Formula, Symmetry, Method, Result
HgMo6S8 Chevrel phase, -, DFT (r2SCAN), states at Fermi level with spin-orbit coupling 0.54 per eV per atom
HfTiSi2As2, "P4mm, No. 99", DFT (r2SCAN), mean Bader charge (Hf) 1.63 e; mean Bader charge (Ti) 1.41 e; mean Bader charge (Si) -0.56 e; mean Bader charge (As) -0.96 e
Tb2Ti2O5S2, "I4/mmm, No. 139", DFT (r2SCAN), mean Bader basin volume (Tb) 13.9 Å³; mean Bader basin volume (Ti) 7.3 Å³; mean Bader basin volume (O) 14.4 Å³; mean Bader basin volume (S) 23.3 Å³
ZnMnF6, "R-3, No. 148", r2SCAN+U, mean electron effective mass 3.00 m_e